* interstitial O near the interface of amorphous SiO₂ on amorphous InGaZnO₄ (model 2), depth of 5.2 Å in amorphous InGaZnO₄ from interface 2, 1 O neighbor(s) in charge state +2, 1 Si and 2 Zn neighbor(s) in charge state -2: hybrid DFT (HSE06) (remark: one site in one model; the defect moves or rebonds away from this site; its depth differs with its charge; this method missed its lab check) (+1/0) charge transition level above the a-InGaZnO₄ VBM 1.15 eV, (+1/0) charge transition level below the CBM of amorphous InGaZnO₄ 1.47 eV, (+1/0) charge transition level above the a-SiO₂ VBM 1.89 eV, (+1/0) charge transition level below the CBM of amorphous SiO₂ 5.58 eV, (0/-2) charge transition level above the a-InGaZnO₄ VBM 1.59 eV, (0/-2) charge transition level below the CBM of amorphous InGaZnO₄ 1.03 eV